Computed values

SiTe₂ (silicon ditelluride) (I4/mcm) by r2SCAN+D3(BJ) => computed lowest direct bandgap 0.231 eV
BaAgCrTe₃ (P2₁/m), ferromagnetic (010) planes stacked antiferromagnetically by DFT-HSE06 => computed band gap Eg 0.70 eV
cubic perovskite SrNbO3 (Pm-3m) by DFT-PBEsol => electronic density of states near the Fermi level (within about 0.2 eV) 0.235 states/eV per atom
CaMgCu4O6 (Pmm2) by DFT-PBEsol => mean atomic volume 10.9 A^3/atom